methylated a-SiO$_2$ slab modeling SiOCH, bearing 2.8 Si-CH$_3$ groups and 1.4 OH groups per nm², reaction [C5H7O2]* + MoO2Cl2 → Cl* + [C5H7O2]MoO2Cl* at a full inhibitor layer of acetylacetone (enol) (bound by Hacac + OH* → C5H7O2* + H2O; 0.7 per nm²), supercell area of 1.45 nm² by ωB97M-V//r²SCAN+rVV10 (remark: not checked against measurements; one patch of a glass that a learned potential made; the slab may have a lower form) => reaction energy from the separated reactants to the adsorbed products 0.86 eV
a-GaZnO (Ga:Zn = 1:5), Zn atom (neighbours O at 1.95, 1.98 and 2.04 Å; H at 1.69 Å; nearest metal Zn at 2.74 Å; 1.69 Å from the defect) at interstitial H (charge 0; as H on metal; nearest metals Zn at 1.7 Å, Zn at 1.7 Å, Ga at 2.9 Å, Zn at 3.0 Å and Zn at 3.1 Å) by LAK on r²SCAN geometries (remark: a learned potential made the glass; the structure isn't a minimum in HSE06; the isotropic part lacks core polarization; this form is never the stable one in HSE06) => ⁶⁷Zn Fermi contact coupling constant 5.7 MHz, ⁶⁷Zn hyperfine principal value (smallest in magnitude) 0.5 MHz, principal value of A(⁶⁷Zn) with the second-largest magnitude -2.4 MHz, ⁶⁷Zn HFC tensor principal value of greatest magnitude 19.0 MHz